Computed values

MgMnC2O6 in R-3, S substituting for O, 1 in 18 by r2SCAN+rVV10 → total magnetization of the cell 15 μB, max. atomic spin moment ms 4.480 μB
CaNiPt3O8 in R-3m, no. 166, neutral antisite Ni on the Pt sublattice (Ni_Pt), 26 atoms per supercell by BEEF-vdW → total magnetization of the cell 4 μB, max. atomic spin moment ms 1.585 μB
awaruite (Ni3Fe), Hf incorporated on the Ni sublattice (Hf_Ni), substituted fraction x = 1/24 by HSE06 (remark: doubtful) → total magnetization of the cell 43.1 μB
Zn3Ta2O8 in C2/c, no. 15, Zr incorporated on the Ta sublattice (Zr_Ta), substituted fraction x = 1/4 by r²SCAN → total magnetization of the cell 1 μB, max. atomic spin moment ms 0.161 μB
ordered Ga0.75Al0.25P0.875Sb0.125 in P1, no. 1, neutral missing P atom (V_P) (site 5 of 7), 32 atoms per supercell by r²SCAN → total magnetization of the cell 1 μB, max. atomic spin moment ms 0.121 μB
Al4CO4 in Cmc2_1, no. 36, Pb incorporated on the Al sublattice (Pb_Al) (site 3 of 3), Pb doping level: 3.12% by r²SCAN (remark: doubtful: the cell isn't fully relaxed) → total magnetization of the cell 1 μB, max. atomic spin moment ms 0.314 μB
ordered Ga0.875Al0.125Te0.25Se0.75 in P3m1, no. 156, Cd incorporated on the Ga sublattice (Cd_Ga) (site 3 of 7), substituted fraction x = 1/28 by DD-RSH-CAM (remark: doubtful) → total magnetization of the cell 1 μB
delafossite LaCuO2 in R-3m, Er substituting for La, 1 in 13 by r²SCAN → total magnetization of the cell 3 μB, max. atomic spin moment ms 2.910 μB
monoclinic Y2O3, Ge incorporated on the O sublattice (Ge_O) (site 3 of 5), substituted fraction x = 1/27 by r2SCAN+D3(BJ)-ATM → total magnetization of the cell 2 μB, max. atomic spin moment ms 0.750 μB
CaGa2SiN4 in I-42m, no. 121, neutral missing Si atom (V_Si), 32 atoms per supercell by r2SCAN+rVV10 → total magnetization of the cell 4 μB, max. atomic spin moment ms 0.711 μB
hexagonal perovskite Ba5Nb4O15, Li incorporated on the Nb sublattice (Li_Nb) (3-fold site), substituted fraction x = 1/4 by r²SCAN → total magnetization of the cell 2 μB, max. atomic spin moment ms 0.606 μB
SrSeO3 in Pnma, no. 62, Fe incorporated on the Se sublattice (Fe_Se), substituted fraction x = 1/8 by PBEsol → total magnetization of the cell 4 μB, max. atomic spin moment ms 2.679 μB
Sr2SnI6 in R-3m, no. 166, neutral H interstitial defect (H_i), 36 atoms per supercell by r2SCAN+D3(BJ) → total magnetization of the cell 1 μB
MgLaNO in Pca2_1, no. 29, neutral antisite Mg on the La sublattice (Mg_La), 32 atoms per supercell by HSE06 (remark: doubtful) → total magnetization of the cell 1 μB
MnPt3O8, neutral missing O atom (V_O) (next to 1 Mn and 2 Pt) in a sheet, 36 atoms per supercell by PBEsol (remark: not the ground state) → total magnetization of the cell 9 μB, max. atomic spin moment ms 2.656 μB
KBH4 in P42/nmc, Zn substituting for B, 1 in 8 by r²SCAN → total magnetization of the cell 1 μB, max. atomic spin moment ms 0.123 μB
cubic perovskite RbUO3, Cs incorporated on the Rb sublattice (Cs_Rb), substituted fraction x = 1/8 by TASK → total magnetization of the cell 7.999 μB, max. atomic spin moment ms 1.154 μB
RbTe in P-62m, neutral Rb vacancy (site 1 of 2), 36-atom cell by PBEsol (remark: doubtful) → total magnetization of the cell 0.412 μB, max. atomic spin moment ms 0.035 μB
InAl5P5Sb in Cm, no. 8, neutral missing P atom (V_P) (site 3 of 5), 36 atoms per supercell by LDA (remark: doubtful: the k-mesh, or the interpolation on it, may be too coarse) → total magnetization of the cell 0.440 μB, max. atomic spin moment ms 0.031 μB
YGaF6 in Fm-3m, no. 225, Zr incorporated on the Y sublattice (Zr_Y), substituted fraction x = 1/8 by optB88-vdW → total magnetization of the cell 0.979 μB, max. atomic spin moment ms 0.720 μB
AgCuHgSiSe4 in I-4, no. 82, Bi incorporated on the Hg sublattice (Bi_Hg), substituted fraction x = 1/4 by r²SCAN (remark: doubtful: the moment doesn't fit the electron count, so bands are partly filled on this k-mesh) → total magnetization of the cell 0.544 μB, max. atomic spin moment ms 0.194 μB
Rb2LiCrBr6 in P-3m1, no. 164, Ba incorporated on the Rb sublattice (Ba_Rb), substituted fraction x = 1/6 by r2SCAN+rVV10 → total magnetization of the cell 10 μB, max. atomic spin moment ms 3.220 μB
FeSO4F in C2/c, Cl substituting for O (site 1 of 2), 1 in 16 by r²SCAN (remark: not the ground state) → total magnetization of the cell 19 μB, max. atomic spin moment ms 4.018 μB
RbNaS in P4/nmm, no. 129, Pb incorporated on the Na sublattice (Pb_Na), substituted fraction x = 1/8 by r²SCAN → total magnetization of the cell 1 μB, max. atomic spin moment ms 0.226 μB
ordered Mg0.125Zn0.875O in C2/m, no. 12, Ni incorporated on the Zn sublattice (Ni_Zn) (site 1 of 4), substituted fraction x = 1/21 by r2SCAN+rVV10 → total magnetization of the cell 2 μB, max. atomic spin moment ms 1.655 μB
Ca2Ga2O5 in Ima2, Mn substituting for Ca, 1 in 8 by PBEsol → total magnetization of the cell 5 μB, max. atomic spin moment ms 4.207 μB
NaLa2FeO6 in R-3, no. 148, Sr incorporated on the La sublattice (Sr_La), substituted fraction x = 1/6 by r2SCAN+rVV10 → total magnetization of the cell 10 μB, max. atomic spin moment ms 2.467 μB
HfTi2GeO8 in Immm, no. 71, P incorporated on the O sublattice (P_O) (next to 1 Hf and 2 Ti), substituted fraction x = 1/32 by Hartree-Fock (remark: doubtful: the cell isn't fully relaxed) → total magnetization of the cell 1 μB, max. atomic spin moment ms 1.161 μB
ordered CaSe0.5Te0.5 in P4/mmm, no. 123, As incorporated on the Se sublattice (As_Se), As doping level: 10% by LDA (remark: doubtful) → total magnetization of the cell 0.260 μB
LiMoS2 in P-1, no. 2, N incorporated on the S sublattice (N_S) (site 3 of 4), substituted fraction x = 1/24 by BEEF-vdW → total magnetization of the cell 1 μB, max. atomic spin moment ms 0.781 μB
alpha-GeTe in R3m, Co substituting for Ge, 1 in 16 by LDA+U (remark: doubtful: the moment doesn't fit the electron count, so bands are partly filled on this k-mesh) → total magnetization of the cell 1.764 μB, max. atomic spin moment ms 1.826 μB
Mg3Zn3S4Se2 in P3m1, no. 156, Sb incorporated on the Zn sublattice (Sb_Zn) (site 2 of 3), substituted fraction x = 1/12 by LDA (remark: doubtful: the moment doesn't fit the electron count, so bands are partly filled on this k-mesh) → total magnetization of the cell 0.777 μB, max. atomic spin moment ms 0.205 μB